Computed values

ZrN (Fm-3m), under a constant hydrostatic pressure of 4 GPa, in tension along [100], other stresses relaxed, stress and strain counted from the hydrostatic state
functional: r2SCAN meta-GGA
remark: past the first instability in r2SCAN
transverse strain along [010] at 10% tensile strain: -1.4 %
transverse strain along [010] at 12.5% tensile strain: -1.7 %
transverse strain along [010] at 15% tensile strain: -2.1 %
transverse strain along [010] at 17.5% tensile strain: -2.4 %

ordered Mg0.75Cd0.25Te (P-43m), substitutional W impurity at the Mg site, chemically ordered alloy
functional: DD-RSH-CAM
E_ZPL (hole capture, initial charge 0): 1.75 eV
E_rel (h⁺ capture at q = 0): 0.32 eV
average phonon energy ⟨ħω⟩ for hole trapping at a defect of charge 0: 21 meV
lower-bound estimate of the Huang–Rhys parameter S for hole trapping in charge state 0: 15.4
classical nonradiative hole-trapping barrier (defect charge 0 before capture): 1.59 eV
peak photon energy emitted if hole capture by the 0 charge state is radiative: 1.43 eV

amorphous Ga-Zn-O with Ga:Zn = 2:1, O atom (bonded to 3 Ga at 1.81 to 2.16 Å), non-defective cell, melt-quench realization 8
functional: HSE06 on r2SCAN geometries
remark: such values missed their lab check; a learned potential made the glass
¹⁷O quadrupole coupling constant (C_Q): 5.01 MHz

clean Ru(0001), band of the skeletal bend at C bonded to O and Ru (mixed with the skeletal bend at Ru bonded to C and 9 Ru; 2 modes per cell) at the reacting site before the step W(CO)5* → W(CO)4* + CO* (earlier: W(CO)6 dissociates at its bond to CO), simulation cell of 1.0 nm²
functional: r2SCAN+rVV10
remark: not checked against measurements
IIR per cell (E ⊥ surface): 0.3 km/mol